RPBE//rev-vdW-DF2 predicts that the ligand detachment step from Zn(C2H5)(hfac)* to Zn(C2H5)* + hfac* at the Rh(111) surface (hfac: hexafluoroacetylacetonate) (remark: the reactant is unbound in this method, so this means little) has an activation barrier from the adsorbed reactant of 0.01 eV.
PBEsol predicts that AlB2-type TaB2 (P6/mmm) (remark: not checked against measurements) has a ballistic conductance per area (across the (0001) plane) of 1.32 ×10¹⁵ S/m², a ballistic conductance per area (across the (10-10) plane) of 1.29 ×10¹⁵ S/m², a ballistic conductance per area (across the (11-20) plane) of 1.31 ×10¹⁵ S/m², a ballistic conductance per area (across the (10-11) plane) of 1.30 ×10¹⁵ S/m² and a ballistic conductance per area (mean over all planes) of 1.31 ×10¹⁵ S/m².